Calculated properties

Task: estimate the r2SCAN result for amorphous Sc0.9Lu0.1O1.5 on GaN (remark: a learned potential made the glass).
Answer: mass density of the insulator 4.330 g/cm3 and insulator ε$_∞$ 4.154

Task: estimate the r²SCAN with HSE06 band edges result for antisite nitrogen on the carbon sublattice ($\mathrm{N_{C}}$) in Al5 C3 N1 (space group P6$_3$/mmc) (site 4f at 1/3 2/3 0.14, in the growth that favours it most) (remark: further charges may be stable).
Answer: defect formation enthalpy with the Fermi energy at midgap -0.37 eV

Task: estimate the r²SCAN with HSE06 band edges result for Mg on In's site in Sc2In4O9 (space group P-3c1) (site 4d at 1/3 2/3 0.31, in the growth that favours it most).
Answer: defect formation enthalpy with the Fermi energy at midgap 0.78 eV

Task: estimate the GW (G0W0@r²SCAN) result for Ag4 Ge2 Hg1 S7 (space group Cc).
Answer: calculated VBM–CBM gap 1.83 eV

Task: estimate the r²SCAN with spin–orbit coupling result for Cr1 Rh1 V2 (space group P4/mmm).
Answer: orbital moment per Cr atom (M ∥ c) -0.003 Bohr magnetons

Task: estimate the r²SCAN with spin–orbit coupling result for hole carriers in Al1 Rb6 Sb3 (space group P2$_1$/m) (remark: The undoped crystal's own electrons and holes change the coefficient by 10 μV/K or more up to 10¹⁸ per cm³ at 600 K and up to 10¹⁹ at 900 K, and the second set's often at heavier doping and lower temperature too. Those values, of which some even have their sign reversed, hang on the gap, and on giving electrons and holes the same relaxation time. r2SCAN usually makes a gap too narrow. HSE06 gives these bands a gap of 0.89 eV).
Answer: S (300 K, doping 1e+21 cm⁻³) 16 μV/K

Q: What does r²SCAN with spin–orbit coupling give for conduction electrons in Mo3 Se8 W1 (space group P$\bar{6}$m2) (remark: The undoped crystal's own electrons and holes change the coefficient by 10 μV/K or more up to 10¹⁸ per cm³ at 900 K, and the second set's often at heavier doping and lower temperature too. Those values hang on the gap, and on giving electrons and holes the same relaxation time. r2SCAN usually makes a gap too narrow)?
A: The S (600 K, doping 1e+18 cm⁻³) is -687 μV/K, the S (600 K, doping 1e+19 cm⁻³) is -490 μV/K and the S (600 K, doping 1e+20 cm⁻³) is -297 μV/K.

Q: What does r2SCAN give for Ir1 Rh1 Y2 (space group P4/mmm)?
A: The size of the Ir NMR quadrupolar coupling C$_Q$ is 21.7 MHz and the position of the highest-frequency peak in the iridium NQR spectrum is 10.9 MHz.

Q: What does r²SCAN with spin–orbit coupling give for Hf1 Sn4 V1 (space group I4/mcm)?
A: The orbital moment per Hf atom (M ∥ c) is -0.039 Bohr magnetons, the orbital moment per Sn atom (M ∥ c) is -0.005 Bohr magnetons and the Hf orbital magnetic moment (spin quantization axis along a) is -0.038 Bohr magnetons.

Task: estimate the r²SCAN with spin–orbit coupling result for B7 Co4 Nb3 (space group Cmcm).
Answer: magneto-crystalline anisotropy energy density K$_{MCA}$ 0.038 MJ/m³ and MAE 0.010 meV per magnetic atom

Task: estimate the r²SCAN+rVV10 result for Ag1 Cl4 Hg1 Na1 (space group Imma).
Answer: asymmetry parameter of the electric field gradient at Ag 0.14

Task: estimate the r2SCAN result for Nb6 Pt1 Ta3 (space group P2$_1$/m).
Answer: electric field gradient V$_{zz}$ at Pt 8.17 ×10²¹ V/m² and asymmetry parameter of the electric field gradient at Pt 0.45